Computed values

We ran PBEsol ΔSCF on r2SCAN+rVV10 geometries on an O atom (in C2H5O2; bonded to H and C) of reacted acetic acid (turned into C2H5O2 (with H from the slab, on Si)) on dimerized (100) surface of Si0.5Ge0.5 with (2×1) periodicity and one hydrogen atom adsorbed on each dimer atom (coverage = 0.82/nm2) (remark: not checked against measurements; one random arrangement of the alloy; other products may be lower) and found that its XPS chemical shift of O 1s vs. O bonded to H and C in the free AcOH molecule is -2.51 eV.

We ran HSE06 ΔSCF on an O atom (bonded to 2 Si at 1.63 to 1.67 Å with an angle of 127°; 3.2 Å from the defect's centre; 0.9 Å into the amorphous SiO2 from the interface) at a Si dangling bond (backed by two Si and one Ge) (charge 0; spin moment 1 μB; 0.9 Å into the Si0.75Ge0.25 from the interface) in a stack of SiO2/Si0.75Ge0.25(110) stack with the Si0.75Ge0.25 coherently strained to silicon (remark: atoms' shifts narrowly missed their lab check; one small model of the interface; the mean of any spin-split line) and found that its O 1s core-level shift with respect to the mean binding energy in the interior of a-SiO2 without the defect is -1.03 eV.

When an O atom (bonded to 2 Si at 1.61 to 1.63 Å with an angle of 166°; 1.6 Å from the defect's centre; 0.4 Å into the amorphous SiO2 from the interface) at a Si dangling bond (backed by two Si and one O) (charge 0; spin moment 1 μB; 0.8 Å into the Si from the interface) in a stack of 1.5% biaxially compressed SiO2/Si(001) is calculated with HSE06 ΔSCF (remark: atoms' shifts narrowly missed their lab check; one small model of the interface; the mean of any spin-split line), the O 1s core-level shift with respect to the mean binding energy in the interior of a-SiO2 without the defect is -1.04 eV.

When an O atom (of a hydroxyl; neighbours Ga at 1.98 Å (which has 3 O), In at 2.28 Å (5 O), In at 2.30 Å (6 O); H at 1.009 Å; 1.01 Å from the defect) at interstitial H (charge -1; as a hydroxyl; nearest metals Ga at 2.4 Å, In at 2.7 Å, In at 2.8 Å, In at 2.8 Å and In at 3.2 Å) in amorphous In-Ga oxide (In:Ga = 2:1) is calculated with r2SCAN ΔSCF (remark: a learned potential made the glass; it may ionize in a larger cell; metals trap two of the electrons, and in HSE06 such forms are almost never as stable as charge +1; without the cell's charged background, about 0.2 eV higher per unit of positive charge), the oxygen 1s core-level binding energy minus its mean value in the film without defects is 1.26 eV.

We ran PBEsol ΔSCF on r2SCAN geometries on an Al monovacancy complexed with a H interstitial defect (V_Al–H_i) in sapphire (alumina) (charge -2, atom: O with 1 H at 0.99 Å and 3 Al at 1.87 to 1.99 Å, 1.0 Å from the defect) (remark: such values missed their lab check) and found that its O 1s core-level shift (CLS) referenced to the ideal bulk crystal is 0.69 eV.

We ran LAK ΔSCF on r2SCAN geometries on an O atom (of a hydroxyl; neighbours In at 2.13 Å (which has 6 O), In at 2.18 Å (6 O), In at 2.51 Å (5 O); H at 1.004 Å; 1.0 Å from the defect) at interstitial H (charge -1; as a hydroxyl; nearest metals In at 2.8 Å, In at 2.8 Å, In at 2.9 Å, In at 3.0 Å and In at 3.1 Å) in amorphous In-Ga-Zn oxide (In:Ga:Zn = 2:1:1) (remark: a learned potential made the glass; it may ionize in a larger cell; metals trap two of the electrons, and in HSE06 such forms are almost never as stable as charge +1; includes a lasting rearrangement of the glass; without the cell's charged background, about 0.2 eV higher per unit of positive charge) and found that its oxygen 1s core-level binding energy minus its mean value in the film without defects is 0.84 eV.

We ran r2SCAN ΔSCF on the O atom (of those within 4 Å) whose 1s level changes most at an O vacancy holding two H (charge 0) in low-density amorphous structure of InGaZnO4 at 5.24 grams per cubic centimetre (remark: not checked against measurements; a learned potential made the glass; some sites include a lasting rearrangement of the glass) and found that its site-averaged O 1s CLS (8 sites, site BE minus mean O BE in the defect-free film) is 0.07 eV, its O 1s chemical shift with respect to the average O 1s binding energy in the defect-free film, lowest of 8 sites is -0.90 eV, its highest of 8 site-resolved oxygen 1s binding-energy shifts, with the oxygen mean in the defect-free film taken as zero is 0.82 eV and its 1σ of the O 1s CLS (N = 8 sites) is 0.53 eV.

We ran HSE06 ΔSCF on r2SCAN geometries on an O atom (of a hydroxyl; neighbours Zn at 2.01 Å (which has 4 O), Zn at 2.23 Å (4 O), Zn at 2.32 Å (4 O), In at 2.47 Å (6 O); H at 0.989 Å; 0.99 Å from the defect) at an O vacancy holding two H (charge +2; as one H on metal and a hydroxyl; the missing O was bonded to 2 In and 2 Zn; nearest metals Zn at 1.8 Å, Zn at 2.3 Å, In at 2.5 Å, In at 2.6 Å and Zn at 2.8 Å) in amorphous indium-zinc oxide (1:3 In:Zn) (remark: a learned potential made the glass; without the cell's charged background, about 0.2 eV higher per unit of positive charge) and found that its oxygen 1s core-level binding energy minus its mean value in the film without defects is 1.51 eV.